Calculated properties

## PbW2O7 in #139
DFT-r2SCAN results
density: 8.87 g/cm³
energy above competing phases: 147 meV/atom
cohesive energy: 5.89 eV/atom
states at Fermi level: 0.05 per eV per atom

## LiCo2O3 in #71
DFT-r2SCAN results
density: 5.45 g/cm³
energy above competing phases: 126 meV/atom
cohesive energy: 4.70 eV/atom
states at Fermi level: 0.23 per eV per atom

## KCoH3 in #194
DFT-r2SCAN results
remark: the magnetic order is undecided
largest atomic moment: 0.95 μB
magnetisation: 0.00 T
size of the spin polarisation at Fermi level: 0.0 %
lead of parallel spins over the best other order: -3 meV per magnetic atom

## NaNi12B6 in #166
DFT-r2SCAN results
density: 7.02 g/cm³
energy above competing phases: 15 meV/atom
cohesive energy: 5.21 eV/atom
states at Fermi level: 0.47 per eV per atom